Simulation summary

crystal	symmetry	system	theory	remark	result
cubic NiAl$_7$	Fm-3m	neutral Ni vacancy, 64-atom cell	BEEF-vdW	doubtful	density of states within about 0.4 eV of the Fermi level 0.456 states/eV per atom
tetragonal HfPt$_9$Zn$_2$	P4/mmm	Pd-on-Pt substitution (site 3 of 4), 1 in 18	PBEsol	-	density of states within about 0.4 eV of the Fermi level 0.683 states/eV per atom
hexagonal Zr$_3$Nb$_2$Ge$_3$	P6$_3$/mcm	Ga-on-Ge substitution, 1 in 12	r2SCAN	-	density of states within about 0.4 eV of the Fermi level 0.533 states/eV per atom
hexagonal Ti$_4$AuSiN$_2$	P-6m2	neutral Si-on-Au antisite defect, 32-atom cell	PBEsol	-	density of states within about 0.4 eV of the Fermi level 0.524 states/eV per atom
Mn	P63/mmc	Ni substituting for Mn (site 1 of 2), 4.17% Ni	HSE06	doubtful: the average over energy may be far from the value at the Fermi level itself, and can even change the other way	density of states within about 0.4 eV of the Fermi level 0.720 states/eV per atom
Ti2CF2	-	neutral C vacancy in a sheet, 45-atom cell	r2SCAN	-	density of states within about 0.4 eV of the Fermi level 0.399 states/eV per atom
K2Mo3As3	P-6m2	-	PBEsol	-	density of states within about 0.4 eV of the Fermi level 0.530 states/eV per atom
tetragonal La$_2$YGaN	P4/mmm	-	r2SCAN	-	density of states within about 0.4 eV of the Fermi level 0.469 states/eV per atom
Y2Ru3RhSi4	P-4m2	neutral Rh-on-Ru antisite (site 3 of 3), 30-atom cell	HSE06	-	density of states within about 0.4 eV of the Fermi level 0.314 states/eV per atom
hexagonal Nb$_4$AlGeC$_2$	P-6m2	-	HSE06	-	density of states within about 0.4 eV of the Fermi level 0.306 states/eV per atom; shear modulus (Hill average) 116.6 GPa; Young's modulus (Hill average) 293.2 GPa; elastic constant C11 324.4 GPa; elastic constant C12 123.3 GPa; elastic constant C13 153.2 GPa
tetragonal HfIr$_4$Al$_3$	P4/mmm	neutral Hf vacancy, 32-atom cell	HSE06	-	density of states within about 0.4 eV of the Fermi level 0.222 states/eV per atom
trigonal CrFe$_3$Sb$_4$	P-3m1	In-on-Sb substitution (next to 3 Cr and 3 Fe), 1 in 16	r2SCAN	doubtful: the run may have ended in a false, metastable or unconverged electronic or spin state	density of states within about 0.4 eV of the Fermi level 0.642 states/eV per atom; spin polarisation near the Fermi level -14.32 %; net spin moment of the cell 30.52 μB; largest spin moment on one atom 3.324 μB
Pt5Sn2	P4/mmm	-	HSE06	-	density of states within about 0.4 eV of the Fermi level 0.179 states/eV per atom; shear modulus (Hill average) 69.34 GPa; Young's modulus (Hill average) 186.0 GPa; elastic constant C11 260.4 GPa; elastic constant C12 153.9 GPa; elastic constant C13 169.4 GPa
trigonal MgRhGa	P31m	-	PBEsol	-	density of states within about 0.4 eV of the Fermi level 0.406 states/eV per atom
orthorhombic YNiGe	Pnma	neutral Ni-on-Ge antisite defect, 24-atom cell	r2SCAN	-	density of states within about 0.4 eV of the Fermi level 0.594 states/eV per atom
triclinic Ba$_3$Pt$_4$Zn$_7$	P-1	-	LDA	-	density of states within about 0.4 eV of the Fermi level 0.422 states/eV per atom
hexagonal CaAl$_2$Si$_2$	P6$_3$/mmc	Ge-on-Si substitution, 1 in 12	HISS	-	density of states within about 0.4 eV of the Fermi level 0.074 states/eV per atom
RuB2	Pmmn	Si substituting for Ru, 6.25% Si	PBEsol	-	density of states within about 0.4 eV of the Fermi level 0.261 states/eV per atom
hexagonal HfNiGa	P-62m	Zn-on-Ga substitution, 1 in 9	HSE06	-	density of states within about 0.4 eV of the Fermi level 0.279 states/eV per atom
monoclinic VPdAg	C2/c	-	PBEsol	-	density of states within about 0.4 eV of the Fermi level 0.850 states/eV per atom
rhombohedral Mg$_4$AuSn	R-3m	neutral O interstitial, 24-atom cell	HSE06	-	density of states within about 0.4 eV of the Fermi level 0.326 states/eV per atom
PtPd8	I4/mmm	neutral Pd vacancy (next to 10 Pd and 2 Pt), 27-atom cell	HSE06	-	density of states within about 0.4 eV of the Fermi level 1.230 states/eV per atom
Pd3Se2	Cmcm	Cl substituting for Se (8-fold site), 1 in 12	rev-vdW-DF2	-	density of states within about 0.4 eV of the Fermi level 0.617 states/eV per atom
tetragonal CoIr$_3$In$_8$	P422	-	PBEsol	-	density of states within about 0.4 eV of the Fermi level 0.618 states/eV per atom; energy of mixing from IrIn2 and CoIn2 in the I4/mcm structure 4.135 meV/atom
triclinic Ba$_2$IrBiO$_6$	P-1	-	r2SCAN	doubtful	density of states within about 0.4 eV of the Fermi level 0.302 states/eV per atom; spin polarisation near the Fermi level -84.99 %; shear modulus (Hill average) 39.64 GPa; Young's modulus (Hill average) 108.5 GPa; largest spin moment on one atom 0.994 μB; Poisson's ratio (Hill average) 0.369
tetragonal Zr$_4$GaSi	I422	-	r2SCAN+D3(BJ)	-	density of states within about 0.4 eV of the Fermi level 0.757 states/eV per atom
hexagonal BaRh$_3$Ge$_2$	P6/mmm	Al-on-Ge substitution, 1 in 12	r2SCAN+SOC	-	density of states within about 0.4 eV of the Fermi level 0.363 states/eV per atom
orthorhombic Ti$_3$NSe	Cmcm	Br-on-Se substitution, 1 in 6	PBEsol	-	density of states within about 0.4 eV of the Fermi level 0.639 states/eV per atom
B2 VRu	-	Mn-on-vanadium substitution, 25% Mn	TM	doubtful: the cells may be in different spin or electronic states, so their differences needn't come from the stated change	density of states within about 0.4 eV of the Fermi level 1.035 states/eV per atom
YRuAl11	C2/m	Sr substituting for Y, 1 in 4	HSE06	-	density of states within about 0.4 eV of the Fermi level 0.336 states/eV per atom
monoclinic Zn$_2$V$_3$MnO$_8$	C2/m	neutral O vacancy (site 3 of 3), 28-atom cell	r2SCAN	doubtful: the cell isn't fully relaxed	density of states within about 0.4 eV of the Fermi level 0.237 states/eV per atom; spin polarisation near the Fermi level -12.85 %; net spin moment of the cell 4.019 μB; largest spin moment on one atom 3.650 μB
trigonal dimolybdenum carbide (Mo$_2$C)	P-31m	B-on-C substitution (site 1 of 2), 1 in 9	HISS	-	density of states within about 0.4 eV of the Fermi level 0.450 states/eV per atom